{"compound": "alpha-Al2O3", "space_group": "R-3c", "system": "Ga on Al's site next to Y on Al's site, charge +1, spin 1/2, about C1 symmetry, nucleus: O with 3 Al at 1.87 to 2.00 Å, with the most spin", "method": "r²SCAN on HSE06 geometries", "remark": "in a test radical the isotropic part was over 25% off the all-electron value", "a_iso(¹⁷O) [MHz]": -77.0, "anisotropic part b of the ¹⁷O hyperfine interaction (A∥ = a_iso + 2b) [MHz]": -94.8}
{"compound": "baddeleyite-type HfO2", "system": "defect pair of an aluminum-for-hafnium substitution and a tantalum-for-hafnium substitution (Al_Hf–Ta_Hf), charge -1, spin 1/2, about C1 symmetry, nucleus: O with 1 Ta at 2.03 Å and 2 Hf at 2.08 to 2.09 Å, 2.03 Å from the atom with the most spin", "method": "PBEsol on HSE06 geometries", "a_iso(¹⁷O) [MHz]": 3.64, "anisotropic part b of the ¹⁷O hyperfine interaction (A∥ = a_iso + 2b) [MHz]": -3.99, "e²qQ/h for ¹⁷O [MHz]": 2.31, "atomic spin population (Voronoi partitioning) [electrons]": 0.048}
{"compound": "m-ZrO2", "system": "defect pair of an aluminum-for-zirconium substitution and a chlorine-for-oxygen substitution (Al_Zr–Cl_O), charge +1, spin 1/2, on the O site with 3 Zr at a mean 2.09 Å, about C1 symmetry, nucleus: O with 4 Zr at 2.14 to 2.41 Å, 2.51 Å from the atom with the most spin", "method": "r²SCAN on HSE06 geometries", "remark": "this charge is never the stable one; in a test radical the isotropic part was over 25% off the all-electron value", "a_iso(¹⁷O) [MHz]": -7.80, "anisotropic part b of the ¹⁷O hyperfine interaction (A∥ = a_iso + 2b) [MHz]": -5.88}